{"compound": "AsMnOs", "space_group": "P-62m", "method": "r2SCAN", "volume [Å³ per atom]": 15}